First-principles data

Formula  Space group  Case  Theory  Remark  Result
wurtzite BeO  P63mc  interstitial Ta  r2SCAN  the spin is unsure; a lower state may be missing  number of unpaired spins in charge state +5 0.0; number of unpaired spins in charge state -1 0.0; number of unpaired spins in charge state -2 1; number of unpaired spins in charge state -3 0.0; number of unpaired spins in charge state -5 0.0
Ga3AlP4  P-43m  chlorine-for-phosphorus substitution, ordered alloy  r2SCAN  -  number of unpaired spins in charge state +2 0.0; number of unpaired spins in charge state +1 1; number of unpaired spins in charge state 0 0.0
InAl3P4  P-43m  chromium in an interstitial position, ordered alloy  r2SCAN  a lower state may be missing  number of unpaired spins in charge state +2 4; number of unpaired spins in charge state +1 5; number of unpaired spins in charge state 0 4; Cr site-projected magnetic moment inside the PAW augmentation sphere, defect charge +2 3.03 μ_B; Cr site-projected magnetic moment inside the PAW augmentation sphere, defect charge +1 3.47 μ_B; Cr site-projected magnetic moment inside the PAW augmentation sphere, defect charge 0 3.29 μ_B
rhombohedral BaTiO3  -  lithium-for-barium substitution  r2SCAN  -  number of unpaired spins in charge state +3 0.0; number of unpaired spins in charge state +2 1; number of unpaired spins in charge state -1 0.0; Li site-projected magnetic moment inside the PAW augmentation sphere, defect charge +2 0.00 μ_B
MgZnSe2  P-4m2  Sn on Se's site, an ordered alloy  r2SCAN+rVV10  a lower state may be missing; the spin is unsure  number of unpaired spins in charge state +4 0.0